Simulation summary

tetragonal Zn2GeTe4(112) surface (space group No. 82) by r2SCAN+rVV10 (remark: may be polar) -> surface energy 0.6 J/m2
orthorhombic K2ZrSnTe4 (space group No. 57) by r2SCAN+rVV10 -> formation energy -1.0 eV/atom